First-principles data

At the PET-MAD-S 1.6 (machine-learned potential) level, a (100) slab of MoNTa (P4/nmm, #129) (6.2 Å slab) shows a surface energy per unit area of 3.35 J/m2.